{"compound": "pair of C11b MoSi₂(110) leads with 7.1 × 10¹⁴ atoms cm⁻² of F between them", "system": "listed from the bottom up, close-packed rows parallel", "method": "PBEsol + Landauer transport", "remark": "the same calculation in r2SCAN missed its lab check on sharp joins of pure metals; an idealized interface; sensitive to the cell, as the crystal has few channels; a lower structure may exist", "Sharvin-corrected specific resistance [fΩ m²]": 13.0, "mean electron reflectivity [%]": 60.4, "Landauer conductance divided by cross-sectional area [×10¹⁵ S/m²]": 0.04651}
{"compound": "monoclinic HfO2", "space_group": "P21/c", "system": "interstitial Li, charge 0, spin 1/2, about C1 symmetry, nucleus: O with 4 Hf at 2.13 to 2.25 Å, 3.82 Å from the atom with the most spin", "method": "DD-PBE0 on HSE06 geometries", "remark": "this charge is never the stable one", "a_iso(¹⁷O) [MHz]": -2.98, "¹⁷O anisotropic hfi parameter (A∥ − a)/2 [MHz]": -3.65, "nuclear quadrupole coupling constant of ¹⁷O [MHz]": -0.79, "Voronoi atomic spin population ρ [electrons]": 0.047}
{"compound": "interstitially dissolved B in the subsurface region of CoSi(100) terminated by Co and Si", "system": "1.3 B atoms/nm², most stable site 2.15 to 4.3 Å deep", "method": "rev-vdW-DF2", "remark": "this method missed its lab check on pure metals; the clean slab may be magnetic; metastable, as a structure with a displaced host atom lies lower", "formation energy of absorbed B from gas-phase BH₃ with 3/2 H₂(g) as by-product (negative means exothermic) [eV]": 1.14}
{"compound": "AlN in the NaCl (B1) structure with 12.5% germanium on the metal sites and compensating metal vacancies on 4.17% of them", "system": "stress-free, one quasi-random Al40Ge6N48 cell", "method": "r2SCAN", "remark": "not checked against measurements", "unit-cell dimension a [Å]": 4.056}
{"compound": "Na-Al co-doped wurtzite ZnO with 8.33% Na and 8.33% Al on the cation sites", "system": "stress-free, one quasi-random Zn40Na4Al4O48 cell", "method": "HSE06", "remark": "not checked against measurements", "kt2 (electromechanical coupling) [%]": 7.6}
{"compound": "non-crystalline InGaZnO₄ formed by cooling at 3 kelvin per picosecond", "system": "O atom (neighbours In at 2.05 Å (which has 5 O), In at 2.06 Å (4 O), In at 2.17 Å (5 O); 3.0 Å from the defect) at an O vacancy (charge +2; the missing O was bonded to 2 In, 1 Ga and 1 Zn; nearest metals In at 2.4 Å, In at 2.5 Å, Zn at 2.5 Å, Ga at 2.9 Å and Ga at 3.4 Å)", "method": "r2SCAN", "remark": "such values missed their lab check; a learned potential made the glass", "C_Q(¹⁷O) [MHz]": 6.51, "electric field gradient asymmetry parameter": 0.33}
{"compound": "the reaction SiIN(C(CH3)(NCH(CH3)2))(CH(CH3)2)* → iPr-amd* + SiI* on Si-terminated NiSi2(111)", "system": "iPr-amd: N,N'-diisopropylacetamidinate", "method": "r2SCAN+rVV10//rev-vdW-DF2", "remark": "not checked against measurements", "ΔE_rxn (species adsorbed separately) [eV]": -0.06}
{"compound": "all-amorphous HfO₂-on-In₃GaZn₂O₈ stack", "system": "O atom (bonded to 1 H at 0.98 Å, 1 Ga at 1.93 Å and 1 In at 2.24 Å; bonded to the added H; 6.1 Å into the amorphous In3GaZn2O8 from the interface) at Sn on In's site with added H (charge +2; 4.4 Å into the amorphous In3GaZn2O8 from the interface) in a stack", "method": "HSE06 ΔSCF", "remark": "atoms' shifts narrowly missed their lab check; one small model of the interface", "O 1s core-level shift with respect to the mean binding energy in the interior of a-In₃GaZn₂O₈ without the defect [eV]": 2.49}
{"compound": "elementary step cyclo[CCCHCHCHCH]* → cyclo[CCCCHCHCH]* + H* on the Rh(211) surface", "method": "r2SCAN+rVV10//rev-vdW-DF2", "remark": "the same calculation in rev-vdW-DF2 missed its lab check; the slab's lower magnetic state isn't used", "forward activation barrier from the adsorbed reactant [eV]": 0.91}
{"compound": "H2S adsorbed on bare hexagonal La2O3(0001)", "system": "coverage 0.83 per nm², intact", "method": "r2SCAN+rVV10", "remark": "not checked against measurements; at best metastable, as a reacted form is lower in r2SCAN+rVV10", "Ead (negative values indicate attraction to the surface) [eV]": -0.45}
{"compound": "clean (100)-oriented TiN surface", "system": "tetrakis(dimethylamido)molybdenum adsorbed on a full inhibitor layer of butanethiol (bound by BuSH → C4H9S* + ½ H2; 5.6 per nm²), less one molecule per cell,, 1.78 nm² cell", "method": "transition-state theory on r2SCAN+rVV10", "remark": "not checked against measurements; its electronic state is in doubt; the reference layer relaxed to a lower form; with estimated vibrations", "decadic logarithm of the molecular desorption rate constant in s⁻¹ at 150 °C": 11.9}
{"compound": "gas-phase reaction SnHBr3 → SnBr3 + H", "method": "r2SCAN-D4//PBE0-D3(BJ)", "BDE at 298 K [kJ/mol]": 263.4}